According to transition-state theory on HSE06-D3(BJ)//r2SCAN+rVV10, the reaction O-H* + MoCl5 → O-MoCl4* + HCl at a full inhibitor layer of tris(dimethylamino)(methyl)silane (bound by SiMe(NMe2)3 + H* → SiC5H15N2* + C2H7N; 1.4 per nm²), less one molecule per cell, on a-SiO₂ slab with 4.1 surface OH per nm² (surface cell area 1.45 nm², p = 10 Pa) (remark: not checked against measurements; one patch of a glass that a learned potential made; the slab has a lower form; with estimated vibrations) has a log10 of the site-normalised net rate (s⁻¹) at 250 °C, parallel reactions not considered of 3.7, a log10 of the site-normalised net rate (s⁻¹) at 400 °C, parallel reactions not considered of 2.7 and a log10 of the site-normalised net rate (s⁻¹) at 550 °C, parallel reactions not considered of 2.0.
At the transition-state theory on r2SCAN+rVV10 level, the reaction N-H* + Ru(EtCp)(dmpd) → N-Ru(dmpd)* + EtCpH (Ru(EtCp)(dmpd) = (2,4-dimethylpentadienyl)(ethylcyclopentadienyl)ruthenium) at a full inhibitor layer of acetic acid (bound by AcOH + NH2* → C2H3O2* + NH3; 4.3 per nm²), less one molecule per cell, on a-Si₃N₄ with 4.3 NH₂/nm² and 4.3 NH/nm² (surface cell area 1.16 nm², p = 10 Pa) (remark: not checked against measurements; a spectator ligand has slipped on or left its metal; its edge-sharing tetrahedra may be unusually reactive; one patch of a glass that a learned potential made; the slab has a lower form; with estimated vibrations) shows a log10 of the site-normalised net rate (s⁻¹) at 150 °C, parallel reactions not considered of -26.9, a log10 of the site-normalised net rate (s⁻¹) at 250 °C, parallel reactions not considered of -22.2 and a log10 of the site-normalised net rate (s⁻¹) at 350 °C, parallel reactions not considered of -19.1.
At the transition-state theory on r2SCAN+rVV10 level, the reaction Hf(NMe2)4 → C8H23HfN4* + H* (by C-H scission; Hf(NMe2)4 = tetrakis(dimethylamido)hafnium) at a full inhibitor layer of 1,2,4-triazole (bound by triazole → C2H3N3*; 3.8 per nm²) on clean Ru(0001) surface (surface cell area 1.57 nm², p = 10 Pa) (remark: not checked against measurements; assumes that the H is carried off; with estimated vibrations) shows a log10 of the site-normalised net rate (s⁻¹) at 150 °C, parallel reactions not considered of 2.1, a log10 of the site-normalised net rate (s⁻¹) at 250 °C, parallel reactions not considered of 0.4 and a log10 of the site-normalised net rate (s⁻¹) at 350 °C, parallel reactions not considered of -0.7.
According to transition-state theory on rev-vdW-DF2//r2SCAN+rVV10, the reaction [C6H13S]* + HfCl4 → Cl* + [C6H13S]HfCl3 at a full inhibitor layer of hexanethiol (bound by HexSH → C6H13S* + ½ H2; 6.1 per nm²), less one molecule per cell, on clean W(110) surface (surface cell area 1.48 nm², p = 10 Pa) (remark: not checked against measurements; from a constrained structure, not a true saddle; the reference layer relaxed to a lower form; the top may be a constrained point on the way into the layer; with estimated vibrations) has a log10 of the site-normalised net rate (s⁻¹) at 150 °C, parallel reactions not considered of -24.1, a log10 of the site-normalised net rate (s⁻¹) at 250 °C, parallel reactions not considered of -19.6 and a log10 of the site-normalised net rate (s⁻¹) at 350 °C, parallel reactions not considered of -16.5.
At the transition-state theory on optB88-vdW//r2SCAN+rVV10 level, the reaction C5H10F3OSi* + H* → C5H11F3OSi at a full inhibitor layer of (dimethylamino)dimethyl(3,3,3-trifluoropropyl)silane (bound by SiMe2(C2H4CF3)(NMe2) + H* → SiC5H10F3* + C2H7N; 1.8 per nm²) on a-Al₂O₃ slab with 7.2 surface OH per nm² (lateral cell area: 1.11 nm²) (remark: r2SCAN+rVV10 missed its lab check on layers' densities and losses; one patch of a glass that a learned potential made; the slab has a lower form) shows a log10 of the site-normalised net rate (s⁻¹) at 150 °C, parallel reactions not considered of -12.9, a log10 of the site-normalised net rate (s⁻¹) at 250 °C, parallel reactions not considered of -6.8, a log10 of the site-normalised net rate (s⁻¹) at 350 °C, parallel reactions not considered of -2.6 and a log10 of the site-normalised net rate (s⁻¹) at 450 °C, parallel reactions not considered of 0.4.
According to transition-state theory on ωB97M-V//r2SCAN+rVV10, the reaction HfCl4 → HfCl3* + Cl* at a full inhibitor layer of benzenethiol (bound by PhSH + OH* → C6H5S* + H2O; 4.2 per nm²), less one molecule per cell, on a-HfO₂ slab with 6.7 surface OH per nm² (surface cell area 1.19 nm², p = 10 Pa) (remark: not checked against measurements; one patch of a glass that a learned potential made; the product can fall back, so it assumes a further step that takes 1 s; the top may be a constrained point on the way into the layer; with estimated vibrations) has a log10 of the site-normalised net rate (s⁻¹) at 150 °C, parallel reactions not considered of -8.4, a log10 of the site-normalised net rate (s⁻¹) at 250 °C, parallel reactions not considered of -6.8 and a log10 of the site-normalised net rate (s⁻¹) at 350 °C, parallel reactions not considered of -7.6.